DFT results

Calculations on Nb(110) on top of Ca4P2O(001), lattice match 2 with r2SCAN+rVV10 (remark: this method failed a lab check: work of separation) yield an ideal work of separation of 1.40 J/m².
With r2SCAN+rVV10, we obtain for C2/m Y2Si2O7(110) on F-43m InAs(110) an ideal work of separation of 0.460 J/m², a minimum interfacial distance of 2.21 Å and an interfacial dipole of -0.776 eV.
With r2SCAN+rVV10, we obtain for BaO(100) on top of CdZnTe2(001) [zincblende (100)] an ideal work of separation of 0.768 J/m², a minimum interfacial distance of 1.91 Å and an interfacial dipole of -2.47 eV.
With r2SCAN+rVV10, we obtain for CaWO4(001) on top of K2S3(010) an ideal work of separation of 0.458 J/m², a minimum interfacial distance of 2.75 Å and an interfacial dipole of 0.317 eV.
With r2SCAN+rVV10, we obtain for C2/m CoGe(110) on Pnma NiSi(001) an ideal work of separation of 3.41 J/m², a minimum interfacial distance of 2.19 Å and a work function of the film minus that of the substrate of 0.287 eV.
With r2SCAN+rVV10, we obtain for SrF2(110) on top of BaSrTi2O6(110) [perovskite (100)], lattice match 2 an ideal work of separation of 1.37 J/m², a minimum interfacial distance of 2.01 Å and an interfacial dipole of -1.14 eV.
With r2SCAN+rVV10, we obtain for baddeleyite-type HfO2(−111) covered by Ta(110) (remark: this method failed a lab check: a work of adhesion's change between two substrates) an ideal work of separation of 2.06 J/m², a min(W_sep, 2γ_metal) of 2.06 J/m² and a wetting angle θ of 106 °.
Calculations on NdSe(100) on top of Cu(100), lattice match 3 with r2SCAN+rVV10 yield an ideal work of separation of 1.76 J/m², a minimum interfacial distance of 2.70 Å and a work function of the film minus that of the substrate of -1.70 eV.
With r2SCAN+rVV10, we obtain for P4/mbm Hf3Ge2(110) on Pnma TiSi(110) an ideal work of separation of 3.40 J/m², a minimum interfacial distance of 2.37 Å and a work function of the film minus that of the substrate of 0.343 eV.
With r2SCAN+rVV10, we obtain for Cmcm SrSn(010) on I4/mcm KN3(101) (remark: this method failed a lab check: work of separation) an ideal work of separation of 0.438 J/m².
Calculations on I4/mmm Sr3Ti2O7(001) on F-43m CdTe(110) with r2SCAN+rVV10 yield an ideal work of separation of 0.380 J/m², a minimum interfacial distance of 2.14 Å and an interfacial dipole of -1.59 eV.
With r2SCAN+rVV10, we obtain for Ibam V6Si5(110) on Pmn21 Te2SO7(010) (remark: this method failed a lab check: work of separation) an ideal work of separation of 0.357 J/m².